DFT results

Q: What does ωB97M-V//ωB97X-D3(BJ) give for the metathesis reaction BBr3 + SiH2Cl2 → BBr2Cl + SiH2BrCl in the gas phase (remark: not checked against measurements)?
A: The ΔH_rxn at 298 K is -6.3 kJ mol⁻¹, the Gibbs free energy of the products relative to the reactants at 100 °C and 1 bar is -12.0 kJ mol⁻¹, the Gibbs free energy of the products relative to the reactants at 200 °C and 1 bar is -13.5 kJ mol⁻¹, the Gibbs free energy of the products relative to the reactants at 300 °C and 1 bar is -15.1 kJ mol⁻¹ and the Gibbs free energy of the products relative to the reactants at 400 °C and 1 bar is -16.7 kJ mol⁻¹.

Q: What does r²SCAN-D4//PBE0-D3(BJ) give for the gas-phase reaction Si(NHMe)(NMe2)3 → SiH(NMe2)3 + HN=CH2 (remark: not checked against measurements)?
A: The enthalpy of reaction at 298 K is 181.2 kJ mol⁻¹.

Q: What does ωB97M(2)//PBE0-D3(BJ) give for the gas-phase reaction TaCl5 → TaCl4 + Cl?
A: The enthalpy of reaction at 298 K is 351.8 kJ mol⁻¹.

Q: What does ωB97M(2)//PBE0-D3(BJ) give for the gas-phase reaction BiH2(OiPr) → BiH3 + Me2CO (remark: not checked against measurements)?
A: The enthalpy of reaction at 298 K is 44.2 kJ mol⁻¹.

Task: estimate the PW6B95-D3(BJ)//ωB97X-D3(BJ) result for the gas-phase protolysis MoO2Cl2 + CH3CH(CH3)OH → MoO2(CH3CH(CH3)O)Cl + HCl (remark: the same calculation in ωB97M-V missed its lab check on transition metals' reaction enthalpies).
Answer: ΔH_rxn at 298 K -3.6 kJ mol⁻¹

Q: What does r²SCAN-D4//PBE0-D3(BJ) give for the gas-phase reaction O3 → O2 + O (remark: not checked against measurements)?
A: The enthalpy of reaction at 298 K is 90.7 kJ mol⁻¹.

Task: estimate the r²SCAN-D4//ωB97X-D3(BJ) result for the gas-phase protolysis Mo(CH2CHCH2)Cp(CO)2 + HI → Mo(CH2CHCH2)I(CO)2 + CpH (remark: the same calculation in ωB97M-V missed its lab check on transition metals' reaction enthalpies).
Answer: ΔH_rxn at 298 K 91.9 kJ mol⁻¹

Task: estimate the PBE0-D3(BJ) result for the gas-phase reaction SnH3(iPr) → SnH2 + C3H8 (remark: not checked against measurements).
Answer: enthalpy of reaction at 298 K 54.4 kJ mol⁻¹ and ΔrS(298 K, 1 bar) 145 J/(mol K)

Q: What does PW6B95-D3(BJ)//ωB97X-D3(BJ) give for the gas-phase ligand exchange IrCl(CO)3 + AlH3 → IrH(CO)3 + AlH2Cl (remark: not checked against measurements)?
A: The ΔH_rxn at 298 K is -93.5 kJ mol⁻¹.

Task: estimate the r²SCAN-D4//PBE0-D3(BJ) result for the gas-phase reaction GaMe2Cl + H2O → GaMe2(OH) + HCl (remark: not checked against measurements).
Answer: enthalpy of reaction at 298 K 64.0 kJ mol⁻¹

Q: What does CCSD(T)//ωB97X-D3(BJ) give for the TiF3 + SiH3F abstraction channel of the gas-phase TiF4 + SiH3 reaction (remark: the same calculation in ωB97M-V missed its lab check on transition metals' reaction enthalpies)?
A: The ΔH_rxn at 298 K is -82.9 kJ mol⁻¹.

Task: estimate the ωB97M(2)//PBE0-D3(BJ) result for the gas-phase reaction Al(iPr)3 → AlH(iPr)2 + propene (remark: not checked against measurements).
Answer: enthalpy of reaction at 298 K 100.3 kJ mol⁻¹

Q: What does ωB97M-V//PBE0-D3(BJ) give for the gas-phase reaction CrO2(OiPr)2 → CrO2(OH)(OiPr) + propene (remark: not checked against measurements)?
A: The enthalpy of reaction at 298 K is 78.0 kJ mol⁻¹, the ΔG_r at 298 K and 1 bar is 22 kJ mol⁻¹, the ΔG_r at 500 K and 1 bar is -19 kJ mol⁻¹ and the ΔG_r at 700 K and 1 bar is -59 kJ mol⁻¹.

Task: estimate the ωB97M-V//ωB97X-D3(BJ) result for the gas-phase reaction HCl + SiH(OSiH3)3 → H2 + SiCl(OSiH3)3 (second reactant: a molecular model of a hydride; surface modeled: silica) (remark: not checked against measurements).
Answer: ΔH_rxn at 298 K -93.1 kJ mol⁻¹, Gibbs free energy of the products relative to the reactants at 100 °C and 1 bar -90.6 kJ mol⁻¹, Gibbs free energy of the products relative to the reactants at 200 °C and 1 bar -89.6 kJ mol⁻¹, Gibbs free energy of the products relative to the reactants at 300 °C and 1 bar -88.8 kJ mol⁻¹ and Gibbs free energy of the products relative to the reactants at 400 °C and 1 bar -88.0 kJ mol⁻¹

Task: estimate the RPBE//PBE0-D3(BJ) result for the gas-phase reaction Al(CH3CH(CH3)O)(N(CH3)2)2 → Al(N(CH3)2)2 + CH3CH(CH3)O (remark: not checked against measurements).
Answer: enthalpy of reaction at 298 K 404.8 kJ mol⁻¹

Q: What does rev-vdW-DF2//PBE0-D3(BJ) give for the gas-phase reaction ZrI3 → ZrI2 + I (remark: not checked against measurements; a ground state's spin is unsure)?
A: The enthalpy of reaction at 298 K is 366.2 kJ mol⁻¹.

Q: What does rev-vdW-DF2//PBE0-D3(BJ) give for the gas-phase reaction Mo(CH2CHCH2)4 → Mo(CH2CHCH2)2(CH2CHCH) + CH3CHCH2 (remark: not checked against measurements)?
A: The enthalpy of reaction at 298 K is 144.3 kJ mol⁻¹.

Task: estimate the PBE0-D3(BJ) result for the gas-phase reaction Rh(hfac)(chd) + H2 → RhH(chd) + Hhfac (chd: 1,3-cyclohexadiene, hfac: hexafluoroacetylacetonato) (remark: not checked against measurements).
Answer: enthalpy of reaction at 298 K 191.5 kJ mol⁻¹ and ΔrS(298 K, 1 bar) 85 J/(mol K)

Task: estimate the PW6B95-D3(BJ)//ωB97X-D3(BJ) result for the gas-phase reaction CoCp(CO) + B(OH)(OSiH3)2 → CoH(OB(OSiH3)2)Cp(CO) (second reactant: a molecular model of boron's hydroxyl; surface modeled: silica) (remark: not checked against measurements).
Answer: ΔH_rxn at 298 K 31.6 kJ mol⁻¹

Q: What does ωB97M-V//PBE0-D3(BJ) in PySCF give for the gas-phase reaction Al(C2H5)2(CH3) → Al(C2H5)2 + CH3 (remark: not checked against measurements)?
A: The enthalpy of reaction at 298 K is 355.3 kJ mol⁻¹.

Q: What does ωB97M(2)//PBE0-D3(BJ) give for the gas-phase reaction Zn(NEt2)2 + NH3 → Zn(NH2)(NEt2) + HNEt2 (remark: not checked against measurements)?
A: The enthalpy of reaction at 298 K is 5.1 kJ mol⁻¹.

Q: What does PBE0-D3(BJ)//ωB97X-D3(BJ) give for the gas-phase abstraction Ru(cymene)(tmm) + H → Ru(cyclo[C(CH(CH3)2)CHCHC(CH2)CHCH])(tmm) + H2 (cymene: p-cymene, tmm: trimethylenemethane) (remark: the same calculation in ωB97M-V missed its lab check on transition metals' reaction enthalpies)?
A: The ΔH_rxn at 298 K is -48.9 kJ mol⁻¹.

Q: What does PBE0-D3(BJ)//ωB97X-D3(BJ) give for the gas-phase addition reaction of VOCl3 with H2 giving VH(OH)Cl3 (remark: not checked against measurements)?
A: The ΔH_rxn at 298 K is 96.6 kJ mol⁻¹.

Q: What does r²SCAN-D4//ωB97X-D3(BJ) give for the gas-phase reaction Hf(CH3O)3Cp + Si(NH2)4 → Hf(CH3O)3(NH2) + Si(NH2)3(cyclo[CHCHCHCHCH]) (second reactant: a molecular model of an amino group; surface modeled: silicon nitride) (remark: not checked against measurements)?
A: The ΔH_rxn at 298 K is 126.1 kJ mol⁻¹.